Calculated properties

1. α-cristobalite SiO2(101) with 4.9 single silanols per nm², band of the Mo-O stretch of O bonded to Mo and Si (mixed with the Si-O stretch of O bonded to Mo and Si; one mode per cell) at the reacting site before the step O-MoCl4* + N2H4 → O-MoCl3(NHNH2)* + HCl (earlier: MoCl5 binds at O-H and loses Cl as HCl), 1.6 nm² cell: PBEsol (remark: not checked against measurements) IIR per cell (E ⊥ surface) 370 km/mol